a-In–Ga–Zn–O with cation ratio In:Ga:Zn = 10:1:1, O atom (bonded to 4 In at 2.09 to 2.38 Å), quenched, defect-free, sample ID 4
functional: r2SCAN meta-GGA
remark: such values missed their lab check; a learned potential made the glass
¹⁷O quadrupolar coupling constant C_Q: -1.39 MHz
asymmetry parameter of the nuclear quadrupole interaction: 0.75

InGaZnO4 (amorphous, quench rate = 270 K/ps), O atom (bonded to 1 Ga and 2 Zn; to 1 Ga and 3 Zn without the defect; 3.12 Å from the defect) at an O vacancy holding one H (charge -1; as H on metal; the missing O was bonded to 2 In and 1 Ga; nearest metals Zn at 1.5 Å, In at 1.9 Å, Zn at 2.1 Å, Zn at 2.6 Å and Ga at 3.0 Å)
functional: LAK on r²SCAN geometries
remark: such values missed their lab check; a learned potential made the glass; metals trap two of the electrons, and in HSE06 such forms are almost never as stable as charge +1; includes a lasting rearrangement of the glass; the sign means little, as η is near 1
¹⁷O quadrupolar coupling constant C_Q: -3.54 MHz

a-Ga-Zn-O (cation ratio Ga:Zn = 5:1), O atom (bonded to 2 Ga and 1 Zn; 2.64 Å from the defect) at interstitial H (charge -1; as H on metal; nearest metals Ga at 1.6 Å, Ga at 2.4 Å, Ga at 2.9 Å, Ga at 3.0 Å and Zn at 3.1 Å)
functional: LAK on r²SCAN geometries
remark: such values missed their lab check; a learned potential made the glass; usually not the lowest form at this charge
¹⁷O quadrupolar coupling constant C_Q: 4.94 MHz

amorphous In-Ga-Zn oxide (In:Ga:Zn = 3:2:1), O atom (bonded to 2 In and 1 Ga; 2.31 Å from the defect) at an O vacancy holding one H (charge -1; as H on metal; the missing O was bonded to 3 In and 1 Ga; nearest metals Ga at 1.6 Å, In at 1.7 Å, In at 2.3 Å, In at 2.5 Å and Ga at 3.7 Å)
functional: HSE06 on r²SCAN geometries
remark: such values missed their lab check; a learned potential made the glass; it may ionize in a larger cell; metals trap two of the electrons, and in HSE06 such forms are almost never as stable as charge +1
¹⁷O quadrupolar coupling constant C_Q: 5.38 MHz

amorphous In-Ga-Zn oxide (In:Ga:Zn = 1:1:2), O atom (bonded to 1 Ga and 2 Zn; 2.50 Å from the defect) at interstitial H (charge -1; as H on metal; nearest metals Zn at 1.7 Å, In at 2.0 Å, Zn at 2.5 Å, Ga at 3.1 Å and Zn at 3.1 Å)
functional: HSE06 on r²SCAN geometries
remark: such values missed their lab check; a learned potential made the glass; usually not the lowest form at this charge
¹⁷O quadrupolar coupling constant C_Q: 5.25 MHz

a-In-Zn-O (cation ratio In:Zn = 1:1), O atom (bonded to 2 In and 1 Zn; to 2 In and 2 Zn without the defect; 3.86 Å from the defect) at interstitial H (charge -1; as a hydroxyl; nearest metals Zn at 2.5 Å, Zn at 2.6 Å, Zn at 2.7 Å, In at 2.8 Å and Zn at 3.0 Å)
functional: HSE06 on r²SCAN geometries
remark: such values missed their lab check; a learned potential made the glass; it may ionize in a larger cell; metals trap two of the electrons, and in HSE06 such forms are almost never as stable as charge +1; includes a lasting rearrangement of the glass
¹⁷O quadrupolar coupling constant C_Q: 4.11 MHz

amorphous In2O3, O atom (bonded to 3 In; to 4 In without the defect; 2.73 Å from the defect) at interstitial H (charge -1; as a hydroxyl; nearest metals In at 2.6 Å, In at 2.7 Å, In at 2.8 Å, In at 2.9 Å and In at 3.0 Å)
functional: r2SCAN meta-GGA
remark: such values missed their lab check; a learned potential made the glass; metals trap two of the electrons, and in HSE06 such forms are almost never as stable as charge +1; includes a lasting rearrangement of the glass
¹⁷O quadrupolar coupling constant C_Q: 5.58 MHz
asymmetry parameter of the nuclear quadrupole interaction: 0.39

a-In–Ga–Zn–O with cation ratio In:Ga:Zn = 4:2:3, O atom (bonded to 2 In, 1 Ga and 1 Zn; to 2 In, 2 Ga and 1 Zn without the defect; 2.46 Å from the defect) at an O vacancy holding one H (charge +1; as H on metal; the missing O was bonded to 2 In and 1 Ga; nearest metals Ga at 1.7 Å, In at 2.2 Å, In at 2.3 Å, Zn at 2.7 Å and Zn at 3.5 Å)
functional: LAK on r²SCAN geometries
remark: such values missed their lab check; a learned potential made the glass
¹⁷O quadrupolar coupling constant C_Q: 2.44 MHz

a-In–Ga–Zn–O with cation ratio In:Ga:Zn = 1:3:2, O atom (bonded to 1 Ga and 2 Zn; 3.82 Å from the defect) at an O vacancy holding one H (charge +1; as H on metal; the missing O was bonded to 1 In, 1 Ga and 2 Zn; nearest metals Ga at 1.7 Å, Zn at 2.1 Å, Zn at 2.3 Å, In at 2.8 Å and Ga at 3.5 Å)
functional: LAK on r²SCAN geometries
remark: such values missed their lab check; a learned potential made the glass
¹⁷O quadrupolar coupling constant C_Q: 4.61 MHz

a-In–Ga–Zn–O with cation ratio In:Ga:Zn = 2:1:1, O atom (bonded to 2 In and 2 Zn; 2.93 Å from the defect) at interstitial H (charge -1; as H on metal; nearest metals In at 1.8 Å, Ga at 2.6 Å, Zn at 2.7 Å, Zn at 2.7 Å and In at 2.7 Å)
functional: LAK on r²SCAN geometries
remark: such values missed their lab check; a learned potential made the glass; usually not the lowest form at this charge; includes a lasting rearrangement of the glass
¹⁷O quadrupolar coupling constant C_Q: 1.21 MHz

a-In-Ga-O (cation ratio In:Ga = 1:1), O atom (bonded to 3 In and 1 Ga; 3.31 Å from the defect) at an O vacancy holding two H (charge 0; as two H on metals; the missing O was bonded to 1 In and 2 Ga; nearest metals Ga at 1.9 Å, Ga at 2.0 Å, In at 2.2 Å, In at 3.2 Å and Ga at 3.2 Å)
functional: HSE06 on r²SCAN geometries
remark: such values missed their lab check; a learned potential made the glass
¹⁷O quadrupolar coupling constant C_Q: -2.31 MHz

a-In–Ga–Zn–O with cation ratio In:Ga:Zn = 5:1:6, O atom (bonded to 1 In, 1 Ga and 2 Zn at 1.83 to 2.34 Å), quenched, defect-free, sample ID 2
functional: r²SCAN with semicore states
remark: such values missed their lab check; a learned potential made the glass
¹⁷O quadrupolar coupling constant C_Q: -1.86 MHz

a-Ga-Zn-O (cation ratio Ga:Zn = 1:5), O atom (bonded to 4 Zn at 1.96 to 2.10 Å), quenched, defect-free, sample ID 2
functional: r²SCAN with semicore states
remark: such values missed their lab check; a learned potential made the glass
¹⁷O quadrupolar coupling constant C_Q: 5.16 MHz

a-In-Zn-O (cation ratio In:Zn = 1:3), O atom (bonded to 1 In and 3 Zn at 1.93 to 2.21 Å), quenched, defect-free, sample ID 3
functional: LAK on r²SCAN geometries
remark: such values missed their lab check; a learned potential made the glass
¹⁷O quadrupolar coupling constant C_Q: 2.27 MHz

a-In–Ga–Zn–O with cation ratio In:Ga:Zn = 1:2:1, O atom (bonded to 3 Ga at 1.81 to 2.04 Å), quenched, defect-free, sample ID 2
functional: HSE06 on r²SCAN geometries
remark: such values missed their lab check; a learned potential made the glass
¹⁷O quadrupolar coupling constant C_Q: 5.70 MHz

a-In–Ga–Zn–O with cation ratio In:Ga:Zn = 1:3:6, O atom (bonded to 1 In and 3 Zn at 2.01 to 2.23 Å), quenched, defect-free, sample ID 2
functional: r²SCAN with semicore states
remark: such values missed their lab check; a learned potential made the glass
¹⁷O quadrupolar coupling constant C_Q: -2.61 MHz

a-In–Ga–Zn–O with cation ratio In:Ga:Zn = 1:1:4, O atom (bonded to 1 Ga and 3 Zn; 2.92 Å from the defect) at an O vacancy holding one H (charge +1; as H on metal; the missing O was bonded to 4 Zn; nearest metals Zn at 1.9 Å, Zn at 2.1 Å, Zn at 2.4 Å, Zn at 2.8 Å and Zn at 2.9 Å)
functional: LAK on r²SCAN geometries
remark: such values missed their lab check; a learned potential made the glass
¹⁷O quadrupolar coupling constant C_Q: 2.07 MHz

amorphous In-Ga-Zn oxide (In:Ga:Zn = 2:1:2), O atom (bonded to 1 In and 2 Ga at 1.83 to 2.37 Å), defect-free, quenched sample 3
functional: r2SCAN meta-GGA
remark: such values missed their lab check; a learned potential made the glass
¹⁷O quadrupolar coupling constant C_Q: 5.59 MHz
asymmetry parameter of the nuclear quadrupole interaction: 0.12

amorphous In-Zn oxide (In:Zn = 2:1), O atom (bonded to 3 In at 2.04 to 2.15 Å), defect-free, quenched sample 1
functional: r2SCAN meta-GGA
remark: such values missed their lab check; a learned potential made the glass
¹⁷O quadrupolar coupling constant C_Q: 4.59 MHz
asymmetry parameter of the nuclear quadrupole interaction: 0.49

a-In–Ga–Zn–O with cation ratio In:Ga:Zn = 4:1:1, O atom (bonded to 3 In and 1 Ga; 3.52 Å from the defect) at interstitial H (charge -1; as H on metal; nearest metals Zn at 1.8 Å, In at 1.8 Å, In at 2.8 Å, Ga at 2.9 Å and In at 3.0 Å)
functional: LAK on r²SCAN geometries
remark: such values missed their lab check; a learned potential made the glass; usually not the lowest form at this charge
¹⁷O quadrupolar coupling constant C_Q: 3.72 MHz